{"formula": "La3CCl3", "sg": "I4132, #214", "xc": "r2SCAN", "E_f [eV per atom]": -1.82}
{"formula": "MoTiKCsN4", "sg": "Pca21, #29", "case": "(100) surface", "xc": "r2SCAN", "surface energy γ [J/m²]": 1.14}
{"formula": "TaTl3S2", "sg": "P-6m2, #187", "xc": "r²SCAN+rVV10", "crystallographic density D_x [g/cc]": 9.94, "formation energy ΔE_cp relative to the most competing phases [meV/atom]": 29, "cohesive energy per atom [eV per atom]": 4.25, "density of states at the Fermi level [per eV per atom]": 0.33}
{"formula": "GaHg2MgCuTe5", "sg": "C2221, #20", "xc": "r²SCAN+rVV10", "B_0 [GPa]": 47}